| formula | space group | functional | result |
|---|---|---|---|
| Mn<sub>4</sub>GeSe<sub>8</sub> | F-43m | r²SCAN + SOC | orbital moments (spins along a, Mn) 0.021 μB |
| Hf6CrRu5 | Immm | r²SCAN + SOC | orbital moments (spins along c, Cr) -0.087 μB; orbital moments (spins along b, Cr) -0.095 μB |